Simulation summary

GGA-PBEsol gives TaNbS5 in Amm2 an atomic volume of 23.8 Å^3/atom.
MEAM (force field) predicts that L12 PdCu3 in Pm-3m has a lowest zone-center optical phonon frequency (negative if imaginary) of 124.8 cm^-1.
GGA-PBEsol gives RhCu in P-6m2 (+2% biaxial strain in the (0001) plane, other dimensions held) a magnetization M of 0.16 μB per atom.
GGA-PBEsol gives MgCd3S2Se2 in Amm2 (-2.4% biaxial strain in the (010) plane) a distance from Se to its farthest first-shell neighbor of 2.601 Å and a lattice strain perpendicular to the (010) planes of 2.558 %.
HSE predicts that a two-dimensional (2D) nanosheet of V2O5 (-1.5% uniaxial strain along a shortest lattice vector) has a valence band maximum below the vacuum level of 9.88 eV.
GFN1-xTB (tight binding) predicts that In3Ga2AlAs6 in P3m1 (remark: without LO-TO splitting) has a highest optical phonon frequency at Γ of 328 cm^-1.
PET-MAD-S 1.6 (machine-learned potential) gives Li2PdGa in F-43m an atomic volume of 13.8 Å^3/atom.
revPBE predicts that RhF3 in R-3c has a direction-averaged hole mass mh (harmonic mean) of 2.752 m0.